First-principles data

Li2SeTa2Te3 (P3m1), external pressure of 1 GPa by HSE06 -> calculated lowest direct bandgap 1.122 eV, directional harmonic mean hole mass ⟨1/mh*⟩⁻¹ 0.659 m0
AgScSe2 (P3m1) by MS-PBEl -> calculated lowest direct bandgap 1.849 eV
CO2 (P2_1/c) by DD-PBE0 -> calculated lowest direct bandgap 9.859 eV
C10H10Br2O2 (Cc) by rVV10 -> calculated lowest direct bandgap 1.558 eV
Cd4Cs2KRbSb4 (C2/m), external pressure of 6 GPa by PBE0 (remark: doubtful: the cell's symmetry or starting geometry may have kept it from a lower structure) -> calculated lowest direct bandgap 1.334 eV
CaF6LuRb (P-6) by TM -> calculated lowest direct bandgap 7.184 eV
Cd2InO6Sb (R3), lattice fixed to that of Mg2InSbO6 by RS-DDH -> calculated lowest direct bandgap 3.762 eV
La2STe2 (R-3m), (0001) plane strained biaxially by +3% by HSE06+D3 -> calculated lowest direct bandgap 2.068 eV, directional harmonic mean hole mass ⟨1/mh*⟩⁻¹ 1.318 m0, energy relative to the unstrained structure 11.47 meV per atom, average of the two in-plane principal stresses (tension taken as positive) 1.686 GPa
BrF3Ge (Cmc2_1), external pressure of 3 GPa by HSE06+D3 -> calculated lowest direct bandgap 5.165 eV
ordered Zn0.5Hg0.5S (P3m1), external pressure of 2 GPa by HSE06@PBE -> calculated lowest direct bandgap 1.451 eV
kesterite-type Cu2S4SnZn, (110)-plane biaxial strain: +2.4%, cell clamped out of plane by HSE06 -> calculated lowest direct bandgap 1.381 eV
Ag7F31Zr6 (R-3) by DD-r²SCANH -> calculated lowest direct bandgap 6.795 eV
Bi2Ge2Se5, 2D sheet by HSE12s -> calculated lowest direct bandgap 1.100 eV
Mg2HgZnS4 (Cm), +3% biaxial strain in the (010) plane, other dimensions held by DD-RSH-CAM -> calculated lowest direct bandgap 2.644 eV, median optical transition energy 7.644 eV
In3GaAl2As6 (Cm), +1.2% biaxial strain in the (001) plane by r²SCANh -> calculated lowest direct bandgap 1.191 eV, median optical transition energy 4.559 eV
O4ScY (Cm), (001) plane strained biaxially by -0.5% by DD-r²SCANH -> calculated lowest direct bandgap 6.362 eV